{"formula": "Ag2Cr2TiS6", "sg": "P-31m", "xc": "r2SCAN shifted to the HSE06 gap", "refractive index perpendicular to the c axis at 589 nm": 4.36, "refractive index at 589 nm for light polarized along c": 3.51}
{"formula": "LiNO2·H2O", "sg": "P21/c", "xc": "r2SCAN+rVV10 shifted to the HSE06 gap", "RI (589 nm, ⊥ bc plane)": 1.42, "refractive index at 589 nm for light polarized along c": 1.49, "b-axis refractive index at 589 nm": 1.70}